With r²SCAN+rVV10, we obtain for andalusite (Al₂SiO₅) (+4.5% strain applied along the [001] axis) (remark: doubtful) a hole mass (harmonic mean over directions) of 3.106 m_e.
Calculations on SrHfS3 (Pm-3m) with DFT-PBEsol yield a hole mass (harmonic mean over directions) of 0.569 m_e, a shear modulus (Hill average) of 40.30 GPa, a Young's modulus (Hill average) of 104.0 GPa, an elastic constant C11 of 172.0 GPa and an elastic constant C12 of 37.58 GPa.
Calculations on Ba₃HfTi₂O₉ (Amm2, #38) (uniaxial [001] strain of +2%, laterally clamped) with rSCAN (remark: doubtful) yield a hole mass (harmonic mean over directions) of 1.673 m_e.
With DFT-PBE, we obtain for fluorite-type SrCl₂ (Fm3̄m, #225) a hole mass (harmonic mean over directions) of 1.114 m_e.
With DFT-r2SCAN, we obtain for NaLiS2 (P63/mmc) (+1.5% biaxial strain in the (0001) plane) a hole mass (harmonic mean over directions) of 0.855 m_e, an energy relative to the unstrained cell of 2.220 meV/atom and a mean in-plane stress, positive in tension of 1.194 GPa.
Calculations on K₂ReCl₃Br₃ (R3m, #160) with DFT-PBEsol yield a hole mass (harmonic mean over directions) of 1.905 m_e and a largest spin moment on one atom of 2.324 μB.
With DFT-PBE, we obtain for CsPbFBr₂ (P4/mmm, #123) (uniaxial [110] strain of -2.25%, laterally clamped) a hole mass (harmonic mean over directions) of 0.217 m_e, an energy relative to the unstrained cell of 2.128 meV/atom and a uniaxial stress, positive in tension of -0.771 GPa.
Calculations on HgFI (P4̄m2, #115) with RPBE+D3 (remark: doubtful) yield a hole mass (harmonic mean over directions) of 1.177 m_e.
With DFT (LDA), we obtain for PbCd₃Se₂Te₂ (Pm, #6) (remark: doubtful) a hole mass (harmonic mean over directions) of 0.541 m_e.
Calculations on K₃P (P6₃/mmc, #194) (shear strain of +3.6% between the [11̄00] and [0001] directions) with DFT (LDA) (remark: doubtful) yield a hole mass (harmonic mean over directions) of 1.508 m_e.
With GLLB-SC, we obtain for CdZnSSe (Pmm2) (-1.6% biaxial strain in the (001) plane) a hole mass (harmonic mean over directions) of 0.322 m_e.
Calculations on Sc3InAl2N6 (P4mm) with rSCAN (remark: doubtful) yield a hole mass (harmonic mean over directions) of 0.583 m_e.
Calculations on SrS₂ (I4/mmm, #139) with DFT-PBEsol yield a hole mass (harmonic mean over directions) of 0.804 m_e.
With DFT-PBE, we obtain for ScIn2GaO6 (R3) (-2% uniaxial strain along [1-100]) (remark: doubtful) a hole mass (harmonic mean over directions) of 1.835 m_e.
Calculations on LiPS₃ (C2/m, #12) with mBJ (remark: doubtful) yield a hole mass (harmonic mean over directions) of 1.305 m_e.
Calculations on AlN (P6₃/mmc, #194) (uniaxial [112̄0] strain of +1.5%, laterally clamped) with DFT-PBEsol yield a hole mass (harmonic mean over directions) of 0.677 m_e, an energy relative to the unstrained cell of 3.268 meV/atom and a uniaxial stress, positive in tension of 8.230 GPa.